PBEsol on HSE06 geometries run on SiO2 on relaxed Si0.5Ge0.5(001), Ge dangling bond (backed by two Si and one Ge) (charge -1; 0.7 Å into the Si0.5Ge0.5 from the interface; nearest its centre are Ge at 0.0 Å, Si at 2.5 Å and Si at 2.5 Å) in a stack (remark: atoms' shifts narrowly missed their lab check; one small model of the interface; the alloy is an ordered stand-in) finished: initial-state Ge 2p binding-energy shift caused by the defect (one atom 0.0 Å from the defect's centre) = -1.15 eV, initial-state Si 2p binding-energy shift caused by the defect (one atom 2.5 Å from the defect's centre, the lower in value of 2 sorts there) = -0.69 eV, initial-state Si 2p binding-energy shift caused by the defect (one atom 2.5 Å from the defect's centre, the higher in value of 2 sorts there) = -0.53 eV, initial-state Ge 2p binding-energy shift caused by the defect (one atom 2.5 Å from the defect's centre) = -0.53 eV, initial-state O 1s binding-energy shift caused by the defect (one atom 3.1 Å from the defect's centre) = -0.38 eV, initial-state O 1s binding-energy shift caused by the defect (one atom 3.4 Å from the defect's centre, the lower in value of 2 sorts there) = -0.59 eV
binary-encounter-Bethe (BEB) theory on G0W0 levels//ωB97X-D3(BJ) run on gaseous SiHCl2Br, name: bromodichlorosilane (remark: this method missed its lab check) finished: peak total electron-impact ionization cross section = 13.9 Å²
LDA run on antipolar orthorhombic (Pbca) Hf0.5Zr0.5O2 with S on 1.56% of the anion sites, stress-free, one quasi-random Hf16Zr16O63S cell (remark: not checked against measurements) finished: shortest edge of the pseudocubic cell = 4.986 Å, middle edge of the pseudocubic cell = 5.023 Å, longest edge of the pseudocubic cell = 5.211 Å
RPBE + harmonic transition-state theory on rescaled r²SCAN geometries and vibrations run on titanium disilicide (TiSi₂) (space group Cmcm, no. 63), Arᵢ diffusion, on the way Ar takes a site of Si and pushes that atom out, in the slowest direction, along [010] (remark: not checked against measurements; the lowest interstitial has a host atom off its site, which may take a high barrier to reach; the small cell strains the interstitial, raising its energy; the small cell strains the saddle, raising its energy; the barrier within one plane is at rougher settings; one saddle of the network is mostly a move of host atoms, with an assumed prefactor; one hop wasn't confirmed by a DFT saddle, so a barrier may be higher; a lower path may have been missed; most of the impurity would be trapped at vacancies, so a measured diffusivity would be lower; reaching this path from the most stable site may cost more) finished: log10 of the diffusivity in m²/s (100 °C) = -32.0, log10 of the diffusivity in m²/s (400 °C) = -20.8, log10 of the diffusivity in m²/s (800 °C) = -15.7, activation energy of diffusion (Arrhenius slope at 400 °C) = 1.85 eV, log10 of the diffusion prefactor D0 in m²/s (400 °C) = -7.0
HSE06 ΔSCF on r²SCAN geometries run on monoclinic zirconium oxide (space group P2₁/c, no. 14), Oᵢ–Ti_Zr pair, charge -2, atom: Ti with 7 O at 1.86 to 2.62 Å, part of the defect (remark: such values missed their lab check, which had only other elements) finished: core-level Ti 2p binding-energy shift (relative to Ti on Zr's site at charge 0) = -0.58 eV
RPBE run on a single Ti adatom at a B step (with a triangular microfacet) of Cu(111) finished: energy at the step's foot relative to the terrace = -0.771 eV
HSE06-D3(BJ)//r²SCAN+rVV10 run on bare (100) surface of MgO, etch step COF2(g) → COF (on 1 Mg and 1 O) + F (on 2 Mg), with the surface's Mg-O parted (COF2 breaking its C-F bond), 1.41 nm² cell (remark: not checked against measurements; the product is barely a minimum) finished: reaction energy (from the separated reactants to the product) = -0.73 eV
r2SCAN run on hafnon (hafnium orthosilicate), Sbᵢ defect, in the lowest form on its migration path (remark: a rival form or path lies close; not checked against measurements) finished: relaxation volume (charge +3, Fermi level at the valence band top) = 24.5 Å³, relaxation volume (charge +3, Fermi level at the conduction band bottom) = 36.4 Å³
r2SCAN run on 3C-SiC (space group F-43m), interstitial Si, 3C polytype, charge 0, C2v symmetry, local vibrational mode: the highest of 4, mainly a stretch of C-Si (remark: may lie within the host's longitudinal optical band) finished: isotope shift of the harmonic wavenumber (³⁰Si in place of ²⁸Si at the defect's Si) = -3.2 cm-1
rev-vdW-DF2//r²SCAN+rVV10 run on ZnF₂ surface with (110) orientation, reaction Zn* + F* + Hacnac(g) → Zn(acnac)* + HF(g) (acnac = 4-iminopent-2-en-2-olate) at a top Zn atom (originally bonded to 5 F), 1.65 nm² cell (remark: not checked against measurements) finished: reaction energy of the ligand's uptake = -0.47 eV
HSE06 run on α-germanium, Hᵢ–Sn_Ge pair, at the measured lattice, charge 0, spin 1/2, about C3v symmetry, nucleus: Sn with 4 Ge at 2.60 to 2.84 Å, part of the defect and with the most spin (remark: this charge is never the stable one; sensitive to the k-mesh; rough, as it's sensitive to the k-mesh; the isotropic part lacks core polarization) finished: isotropic ¹¹⁹Sn hyperfine coupling a = -2120 MHz, axial ¹¹⁹Sn hyperfine coupling b (A∥ = a + 2b) = -252 MHz
r²SCAN with HSE06 band edges run on Zn₄SeS₃ (space group P4̄3m, no. 215), Fᵢ defect, an ordered alloy, with the pure elements as reservoirs (remark: a lower state may be missing; not checked against measurements) finished: formation energy with Fermi level in mid gap = -2.31 eV, most stable charge with Fermi level in mid gap = -1 e
r²SCAN+rVV10 run on bare β-Ga2O3(010), surface O atom (bonded to Ga, and to Si of the adsorbate; 0.3 Å above the adsorbate-free surface's top heavy atom) beside reacted SiHCl3 (split into Cl2HSi (on Ga and O) and Cl (on Ga)), coverage 0.73 per nm² (remark: the surface is metastable, as it has a lower form; other products may be lower) finished: bond length O-Ga = 1.88 Å, bond length O-Si (to the adsorbate) = 1.61 Å
r2SCAN run on Ni-decorated Σ9 (221)[11̄0] symmetric tilt grain boundary in fcc Rh, substituting for Rh, 1.15 solute atoms per nm² (remark: the functionals differ on the solute's moment) finished: magnetic moment of the Ni solute = 0.74 μB
LAK on r²SCAN geometries run on amorphous Ga-Zn-O with Ga:Zn = 1:2, Zn atom (bonded to 4 O; 3.82 Å from the defect) at an O vacancy (charge 0; the missing O was bonded to 3 Ga and 1 Zn; nearest metals Ga at 1.6 Å, Ga at 1.7 Å, Ga at 2.1 Å, Zn at 2.4 Å and Ga at 3.1 Å) (remark: such values missed their lab check; a learned potential made the glass; the sign means little, as η is near 1) finished: quadrupole coupling C_Q of ⁶⁷Zn = -25.8 MHz
r2SCAN run on Pt2Al3 (space group P-3m1), free-standing 0.81 nm diameter [0001] nanowire, 17 atoms per repeat, as Al10Pt7 (remark: not checked against measurements) finished: excess energy over the bulk crystal (0 K, surplus atoms referred to Pt metal) = 0.824 eV/atom, excess energy per nominal surface area (0 K, surplus atoms referred to Pt metal) = 1.69 J/m²
DD-r²SCAN run on zinc-blende ZnSe (space group F4̄3m, no. 216), Cu_Zn defect, net spin 1 μB at charge 0 and 0 μB at charge -1 (remark: such values missed their lab check) finished: relaxation energy (charge 0, from the geometry of charge -1) = 0.19 eV, Huang Rhys factor (charge 0, from the geometry of charge -1) = 11, effective phonon energy (charge 0, along the 0/-1 configuration coordinate) = 14 meV, relaxation energy (charge -1, from the geometry of charge 0) = 0.21 eV, Huang Rhys factor (charge -1, from the geometry of charge 0) = 12, effective phonon energy (charge -1, along the 0/-1 configuration coordinate) = 15 meV
rev-vdW-DF2 run on α-cristobalite SiO₂(101) with a single-silanol density of 4.9 nm⁻², band of the symmetric Ir-C stretch of CH bonded to two C and Ir (mixed with the skeletal bend at CH bonded to two C and Ir; one mode per cell) at the reacting site after the step O-H* + Ir(EtCp)(cod) → O-Ir(cod)* + EtCpH (cod = 1,5-cyclooctadiene), 1.6 nm² cell (remark: not checked against measurements; the product may have lower forms) finished: infrared intensity (per cell, field normal to the surface) = 0.8 km/mol
HSE06 run on zinc-blende gallium(III) phosphide (space group F4̄3m, no. 216), Ge_P defect, charge 0, spin 1/2, about C1 symmetry, nucleus: Ge with 4 Ga at 2.38 to 2.52 Å, part of the defect and with the most spin (remark: sensitive to the k-mesh; the isotropic part lacks core polarization) finished: isotropic ⁷³Ge hyperfine coupling a = 7.52 MHz, axial ⁷³Ge hyperfine coupling b (A∥ = a + 2b) = -15.7 MHz
G0W0@ωB97X-D3(BJ)//ωB97X-D3(BJ) run on gaseous Rh(Me-amd)(CO)2, name: dicarbonyl(N,N'-dimethylacetamidinato)rhodium (remark: not checked against measurements) finished: binding energy of occupied level 19 (counted from the highest, with levels of like energy grouped) = 17.5 eV, binding energy of occupied level 20 (counted from the highest, with levels of like energy grouped) = 18.8 eV, binding energy of occupied level 21 (counted from the highest, with levels of like energy grouped) = 21.3 eV, binding energy of occupied level 22 (counted from the highest, with levels of like energy grouped) = 23.1 eV, binding energy of occupied level 23 (counted from the highest, with levels of like energy grouped) = 23.9 eV, binding energy of occupied level 24 (counted from the highest, with levels of like energy grouped) = 26.6 eV
HSE06 run on elemental silicon-I, Sn_Si–Au_Si pair, charge +1, spin 1, about C3v symmetry, nucleus: Si with 4 Si at 2.35 to 2.36 Å, 5.94 Å from the atom with the most spin, mean of 6 alike (remark: the ground state is unsure; the isotropic part lacks core polarization) finished: principal ²⁹Si hyperfine value (smallest in size) = -5.20 MHz, principal ²⁹Si hyperfine value (middle in size) = -5.42 MHz, principal ²⁹Si hyperfine value (largest in size) = -12.1 MHz
r²SCAN+rVV10 run on polar orthorhombic HfO₂ doped with 3.12% Ca (cation-site basis) with both compensating (1.56%) and uncompensated (3.12%) vacancies on the O sites, stress-free, one quasi-random Hf31CaO61 cell finished: mean Born effective charge of Ca = 2.72 e, mean Born effective charge of Hf = 5.08 e, mean Born effective charge of O = -2.63 e
r²SCAN with half a core hole run on amorphous In-Ga-Zn-O (In:Ga:Zn = 3:2:1), O atom (neighbours Ga at 1.85 Å (which has 4 O), In at 2.19 Å (6 O), In at 2.22 Å (4 O); 3.24 Å from the defect) at an O vacancy (charge 0; the missing O was bonded to 3 In and 1 Zn; nearest metals In at 1.9 Å, Zn at 1.9 Å, In at 2.1 Å, In at 3.2 Å and Zn at 3.5 Å) (remark: such values missed their lab check; a learned potential made the glass; it may ionize in a larger cell) finished: shift of the onset of the O K-edge absorption (relative to the same atom without the defect) = -0.30 eV, shift of the centroid of the O K-edge absorption (relative to the same atom without the defect) = -0.07 eV
PBEsol run on zirconium disilicide (ZrSi₂) (space group Cmcm, no. 63), random substitution of zirconium by silicon, 5.9 per 100 lattice sites, or 18% of the Zr sites (remark: many defects may have changed form on relaxing; not fully relaxed) finished: density = 4.62 g/cm³, volume change from the perfect crystal with as many sites (uncertain by 0.5 points or more) = 0.2 %